DFT results

compound; symmetry; system; theory; result
Ni11O12; C2/m; -; r²SCAN+U; volume 9 Å³/atom
K2HfTe2Cl; P-3m1; wavelength: 555, thickness: 200; DFT (PBEsol); contrast of the reflectance between polarisations at 555 nm 18 points